First-principles data

- TaV5W6, (001) slab, film thickness ~13 Å, {110}-oriented with respect to the parent cubic axes, Ti in place of the outermost V: HISS work function 5.07 eV
- monoclinic AgO2Sr (C2/m, No. 12), (110) facet, 8.6 Å slab: TASK work function 5.39 eV
- cubic AlAuTi (F-43m, No. 216), (110) facet, 12.8 Å slab: PBEsol work function 4.15 eV
- trigonal Al2NiTi (P3m1, No. 156), (11-20) facet, 8.4 Å slab: HISS work function 3.52 eV